First-principles data

(100)-oriented Si slab with a 2×1 reconstruction and every dimer atom singly terminated by Cl, one impact of a neutral 25 eV Kr atom, vertical incidence, aimed 0.1 Å from the highest Si, line passing 0.75 Å from an Cl at z = +1.9 Å and 0.10 Å from an Si at z = 0 (z up from the top), slab 0 K
functional: RPBE molecular dynamics
remark: not checked against measurements; one trajectory, not a mean
largest depth attained by Kr along the inward normal from the uppermost host atom (negative above it): -0.37 Å
maximum recoil energy of any slab atom: 13.39 eV